(110) Ba<sub>3</sub>MnO<sub>9</sub>Sb<sub>2</sub> surface in C2/c, terminated by half a plane of Ba<sub>2</sub>Mn<sub>2</sub> over O / r²SCAN+U / moment within spheres of topmost atoms (Mn): 3.79 μB
EuMo6S8 in P-1, (010) surface, ending in half a plane of Eu over S / DFT (r2SCAN) / moment within spheres of topmost atoms (Eu): 6.59 μB
(10-1) H<sub>8</sub>MnN<sub>4</sub>Na<sub>2</sub> surface in P2<sub>1</sub>/c, terminated by H over H and Mn / DFT (r2SCAN) / moment within spheres of topmost atoms (Mn): 3.89 μB
(001) Ba<sub>3</sub>BiO<sub>9</sub>Ru<sub>2</sub> surface in C2/c, terminated by half a plane of Bi over O / DFT (r2SCAN) / moment within spheres of topmost atoms (Ru): 1.13 μB
C2H8Br3CuNO in P-1, (001) surface, ending in Br over H and Cu / r²SCAN+rVV10 / moment within spheres of topmost atoms (Cu): 0.50 μB
(10-10) beta-Al<sub>9</sub>Mn<sub>3</sub>Si surface, terminated by 2 Al over 2 Al and Mn / DFT (r2SCAN) / moment within spheres of topmost atoms (Mn): 3.32 μB
(001) CeP<sub>2</sub>Ru<sub>2</sub> surface in I4/mmm, terminated by half a plane of Ce over P / DFT (r2SCAN) / moment within spheres of topmost atoms (Ce): 0.98 μB
(101) As<sub>2</sub>CoU surface in P4/nmm, terminated by As over CoAs / DFT (r2SCAN) / moment within spheres of topmost atoms (Co): 1.10 μB / moment within spheres of topmost atoms (U): 2.22 μB
(100) BaDy<sub>2</sub>NiO<sub>5</sub> surface in Immm, terminated by BaDy<sub>2</sub>NiO<sub>5</sub> over BaDy<sub>2</sub>NiO<sub>5</sub> / r²SCAN+U (remark: 4f moments left out) / moment within spheres of topmost atoms (Ni): 1.61 μB
Ce2Pt2In in P4/mbm, (201) surface, ending in half a plane of In over Ce / DFT (r2SCAN) / moment within spheres of topmost atoms (Ce): 1.05 μB
BiRuSbO6 in P-31c, (10-12) surface, ending in 2 O over 2 O and RuSb / DFT (r2SCAN) / moment within spheres of topmost atoms (Ru): 0.40 μB
(100) Cr<sub>2</sub>NiS<sub>4</sub> surface in C2/m, terminated by half a plane of Ni over S / DFT (r2SCAN) / moment within spheres of topmost atoms (Ni): 0.33 μB / moment within spheres of topmost atoms (Cr): 2.58 μB
Sr7Ru4O19 in C2/m, (001) surface, ending in Sr over O / DFT (r2SCAN) / moment within spheres of topmost atoms (Ru): 0.74 μB
(311) Co<sub>2</sub>F<sub>7</sub>K<sub>3</sub> surface in C2, terminated by KF over Co and 2 F / r²SCAN+U / moment within spheres of topmost atoms (Co): 2.53 μB
(0001) O<sub>6</sub>Ru<sub>2</sub>Sr surface in P-31m, terminated by half a plane of Sr over 3 O / DFT (r2SCAN) / moment within spheres of topmost atoms (Ru): 1.34 μB
(001) tetragonal copper manganese arsenide surface, terminated by Mn over As / DFT (r2SCAN) / moment within spheres of topmost atoms (Mn): 4.20 μB
(001) CoGaSrZn<sub>2</sub> surface in P4/mmm, terminated by half a plane of SrGa over CoZn<sub>2</sub> / DFT (r2SCAN) / moment within spheres of topmost atoms (Co): 1.19 μB
LiYbCu2P2 in P-3m1, (10-10) surface, ending in half a plane of LiYb over CuP / DFT (r2SCAN) / moment within spheres of topmost atoms (Yb): 0.25 μB
CaMn2P2 in P-3m1, (10-11) surface, ending in Mn over P / DFT (r2SCAN) / moment within spheres of topmost atoms (Mn): 3.91 μB
Ti4AlBi2 in I4/mcm, (101) facet, top layer Ti, then Bi / DFT (r2SCAN) / moment within spheres of topmost atoms (Ti): 1.28 μB
(100) inverse Heusler Fe<sub>2</sub>NiSi surface, terminated by half a plane of FeSi over FeNi / DFT (r2SCAN) / moment within spheres of topmost atoms (Fe): 3.13 μB / moment within spheres of topmost atoms (Ni): 0.48 μB
(001) GdO<sub>9</sub>Ta<sub>3</sub> surface in P2<sub>1</sub>/m, terminated by 2 O over Gd / DFT (r2SCAN) / moment within spheres of topmost atoms (Gd): 6.81 μB
GdCo2Si2 in I4/mmm, (001) surface, ending in half a plane of Gd over Si / DFT (r2SCAN) / moment within spheres of topmost atoms (Gd): 7.13 μB
(10-11) NaS<sub>2</sub>Yb surface in R-3m, terminated by half a plane of Na over S / DFT (r2SCAN) / moment within spheres of topmost atoms (Yb): 0.73 μB